Simulation summary

Crystal; Space group; Case; Functional; Remark; Result
ordered Ga₀.₂₅Sc₀.₇₅N; P4̄3m; neutral Sc vacancy defect, 32-site supercell, all Δμ = 0 relative to the elemental phases; DFT-r2SCAN; doubtful: it includes the strain energy of another functional's geometry; defect formation energy 9.47 eV
silica; Pna2₁; (010) face, film thickness 10.6 Å; DFT-PBEsol; -; "mean NN distance 1.595 angstrom; vertical distance between the film's topmost and bottommost nuclei 9.465 angstrom; shortest interatomic distance d_min 1.520 angstrom"